First-principles data

- B in Si(001) in the presence of As (Δμ = −0.03 eV): r2SCAN E$_{surf}$ 0.436 J/m², clearing threshold in Δμ -0.972 eV, average surface stress 1.92 N/m, distance to the nearest phase boundary 0.94 eV, segregation energy E$_{seg}$ 0.464 eV
- Ge in Si(001) (strain −0.5%, Δμ_Te = −0.7 eV): LDA E$_{surf}$ 1.03 J/m², distance to the nearest phase boundary 0.36 eV, segregation energy E$_{seg}$ -0.0197 eV
- Sb in Ge(001) (strain +1%, Δμ_Cl = −0.04 eV): r2SCAN E$_{surf}$ 0.267 J/m², average surface stress -0.0301 N/m, distance to the nearest phase boundary 0.79 eV, segregation energy E$_{seg}$ -1.12 eV
- NaYS2 (space group R-3m): r2SCAN, for its lowest face surface energy γ 0.52 J/m², surface ionization energy 5.40 eV